Al4Zr2C5 (R-3m), neutral C vacancy (next to 3 Al and 3 Zr), 44-atom cell
functional: GGA-PBEsol
DOS within ~0.4 eV of E_F: 0.163 states/eV per atom

RhCo (R-3m)
functional: GGA-PBE
lattice parameter a: 2.643 angstrom
lattice constant c: 12.73 angstrom

Au-Be compound AuBe (P213), (001) surface, 9.3 Å film
functional: PET-MAD-S 1.6 (machine-learned potential)
specific surface energy: 1.24 J m⁻²

In2NP (P3m1), (11-20) surface, 5.7 Å film
functional: GGA-PBEsol
⟨d_NN⟩: 2.213 angstrom
height difference between the highest and lowest nuclei in the film: 4.671 angstrom
smallest interatomic separation: 2.070 angstrom

ordered MoSe1.5Te0.5 (P3m1), neutral antisite Mo on the Se sublattice (Mo_{Se}) (site 1 of 3), 24-atom cell
functional: r2SCAN+rVV10
net spin magnetic moment per cell: 2 Bohr magnetons
maximum local spin moment: 1.924 Bohr magnetons

ordered In0.5Ga0.5P (Cm)
functional: GGA-PBE
calculated largest spacing between adjacent energy levels near the Fermi level: 1.126 eV
calculated HOMO-LUMO gap: 1.126 eV
observed: In0.5Ga0.5P (phase not stated): band gap = 1.86 eV (lattice-matched to GaAs; varies with ordering)

In2CS (11-20) (R3m), 7.6 Å film
functional: LDA
CBM depth below vacuum: 4.60 eV

Ga3Te2Se (Cm), atomically thin sheet, 1 layer
functional: r2SCAN+D3(BJ)
remark: doubtful
ionization energy: 5.43 eV